1. CoFe$_{2}$Mn (Immm, no. 71): MACE-MPA-0 (machine-learned potential) shear modulus (VRH average) 79.36 GPa, VRH Young's modulus 201.3 GPa, Poisson's ratio (Hill) 0.269, polycrystalline longitudinal elastic wave velocity v$_{l}$ 5.578 km/s, polycrystalline shear wave velocity 3.138 km/s, Debye temperature from elastic constants 458.9 K
2. thortveitite (scandium disilicate) (C2/m, no. 12), (001) in-plane biaxial strain of +1%: DFT-PBE longest Sc bond length in the first coordination shell 2.228 angstrom, ε$_{⊥}$ (normal to the (001) plane) -0.989 %
3. CuGaSeTe (Cc, no. 9): DFT-PBEsol volume 24.1 Å3/atom
4. molybdenum ditelluride, sheet: DFT-PBE lattice parameter a 3.454 angstrom, lattice parameter b 6.360 angstrom, mean nearest-neighbor separation 2.741 angstrom, z$_{max}$ − z$_{min}$ of the atomic positions 4.128 angstrom